Computed values

At the B3LYP-D4/C-PCM level, the first transition state in the aqueous cleavage of the Si-N bond of SiH3-NHSiH3 (a cluster model of hydrogen-rich nitride or polysilazane) by water (helped by H3PO4) (3 further explicit waters, etchant at 1 mol/L, associative path; at this point: Si-O forms) shows a Si–N distance to the leaving group of 1.863 Å, an imag. freq. (abs. value) of 50 cm⁻¹, a silicon–oxygen separation along the forming bond of 2.783 Å and an attack angle relative to the bond to the leaving group of 161 °.